compound  symmetry  theory  free-carrier plasma frequency [eV]  square root of the mean-square Fermi velocity [×10⁵ m/s]  interconnect figure of merit ρλ [×10⁻¹⁶ Ω m²]  minimum plasma energy ħω_p [eV]  plasma frequency along the direction where it is highest [eV]  resistivity–mean free path product along the best axis [×10⁻¹⁶ Ω m²]
hexagonal Li2Sb  P-62c, No. 190  r2SCAN meta-GGA  2.80  6.22  58.4  0.55  4.78  22.1
hexagonal AlPdCa  P-62m, No. 189  r2SCAN meta-GGA  4.48  6.16  16.3  3.48  4.91  14.8
hexagonal Pu3Br3F5  P-62m, No. 189  r2SCAN+U  0.69  0.68  75.6  0.16  1.18  26.7
monoclinic Au6Cu2Mg  C2/m, No. 12  r2SCAN meta-GGA  7.00  10.7  11.2  6.13  7.40  10.3
orthorhombic PtNiTa  Ama2, No. 40  r2SCAN meta-GGA  3.90  4.71  16.0  3.59  4.09  14.4
Mg14CoCrO16  P4/mmm  r2SCAN+U  1.24  3.55  137  0.03  2.15  45.8
Y3MnTe  P21/m  r2SCAN+rVV10  1.56  1.89  43.1  0.93  2.22  23.9
tetragonal IrCoBaAs2  I-4m2, No. 119  r2SCAN meta-GGA  3.32  3.98  20.0  2.50  3.66  16.5
SrPd2Sn3  C2/m  r2SCAN meta-GGA  3.22  5.33  26.9  2.75  3.90  19.1
monoclinic Ga2InPt3  P21/m, No. 11  r2SCAN meta-GGA  5.23  8.70  16.5  3.73  6.35  11.4
monoclinic Sn3AgTe4  P2/c, No. 13  r2SCAN+rVV10  3.22  5.12  26.0  3.15  3.36  24.4
tetragonal Ni14MnAs  P4/mmm, No. 123  r2SCAN meta-GGA  3.85  2.29  10.9  3.80  3.87  10.6
K3Cd2RhO6  C2/m  r2SCAN meta-GGA  0.92  1.89  116  0.02  1.13  76.7
tetragonal BiLaCa2N  P4/mmm, No. 123  r2SCAN+rVV10  3.35  4.77  22.1  3.16  3.45  21.2
tetragonal AlGa2ZnCa  I-4m2, No. 119  r2SCAN meta-GGA  5.09  10.2  20.0  3.42  5.74  16.0
hexagonal Sn3Zn6Ca2  P-62m, No. 189  r2SCAN meta-GGA  3.21  6.24  31.6  2.56  4.21  19.3
monoclinic BaAsN  C2/m, No. 12  r2SCAN+rVV10  3.18  4.49  26.6  1.14  3.95  17.4
tetragonal Al2InAg2  P4/mbm, No. 127  r2SCAN meta-GGA  6.49  10.6  12.7  6.45  6.56  11.7
monoclinic BiRhY4  P21/m, No. 11  r2SCAN meta-GGA  1.82  2.24  37.0  1.75  1.86  33.6
monoclinic Al3Ta2  C2/m, No. 12  r2SCAN meta-GGA  4.07  5.15  16.4  3.06  4.57  13.4
Mn2NbAl  P4/mmm  r2SCAN meta-GGA  4.24  4.33  12.8  3.77  5.04  9.58
orthorhombic SnVNb6  Cmmm, No. 65  r2SCAN meta-GGA  3.30  3.04  15.2  2.89  3.95  11.1
monoclinic Ga4Zn2Hf3  C2/m, No. 12  r2SCAN meta-GGA  3.12  5.50  29.8  2.49  4.06  19.8
tetragonal AgCu5BaP2  P4/mmm, No. 123  r2SCAN meta-GGA  4.29  7.58  21.2  3.75  4.54  19.1